At the DD-r2SCANH with spin-orbit coupling level, NaLu2F7 (R-3m) shows a minimum direct energy gap less the fundamental gap with the dielectric-dependent hybrid DD-r²SCANH of 0.02 eV.